Calculated properties

We ran r2SCAN meta-GGA on Mg and Zr co-doped wurtzite GaN (8.33% and 8.33% of cation sites, respectively) (0% biaxially strained (0001) film, disorder represented by a single Ga40Mg4Zr4N48 SQS, concerted polarization flip through the flat-layered hexagonal structure) (remark: the same calculation in r2SCAN+rVV10 missed its lab check; real films switch at far lower fields) and found that its E_c (intrinsic, max. path slope, forward) is 35.0 MV/cm and its intrinsic switching field from the maximum slope of the energy path, backward is 34.6 MV/cm.
We ran r2SCAN-D4//rev-vdW-DF2 on solid Ti(OCH2tBu)2(C6H6NO)2 (C6H6NO has SMILES [O-]Cc1ccccn1) (molecular crystal, space group Cc, Z = 2×2 in the conventional C-centred cell) (remark: the same calculation in rev-vdW-DF2 missed its lab check on differences between like compounds) and found that its static-lattice sublimation energy is 166.4 kJ mol⁻¹, its ΔH_sub(298 K) estimated as ΔE_static − 2RT is 161.4 kJ mol⁻¹ and its D4 vdW part of the vibrationless sublimation energy is 96.6 kJ mol⁻¹.